First-principles data

Na2CdPuSe4 (P2/m) was studied in r²SCAN+rVV10, where its net spin moment equals 0.0 μB/atom.

Within r²SCAN+rVV10 shifted to the HSE06 gap, AsO2 (Pnma) is found to have a threshold energy for direct absorption of 1 per micrometer of 5.77 eV, a calculated excess of the optical onset over the energy gap of 0.23 eV, a threshold energy for direct absorption of 10 per micrometer of 5.95 eV, an α_dir(589 nm) of 0.00 per μm and a theoretical maximum power conversion efficiency of a 0.5 μm thick solar cell from direct absorption of 0.0 %.

Within DFT-r2SCAN, HfMoMn (Imma) is found to have a net spin moment of 0.0 μB/atom.

Within DFT-r2SCAN, Mg7Ag3 (C2/m) is found to have a R(450 nm) of 82 %, a R(550 nm) of 81 %, a R(633 nm) of 82 % and a R(650 nm) of 82 %.